Computed values

Calculations on tetragonal strontium thioaluminate (SrAl₂S₄) (I422) with GGA-PBEsol (remark: without LO-TO splitting) yield a highest zone-center phonon of 506 cm-1.
With PET-OMat-S (machine-learned potential), we obtain for ScCuOS (P4/nmm) a volume of 13.8 Å³/atom.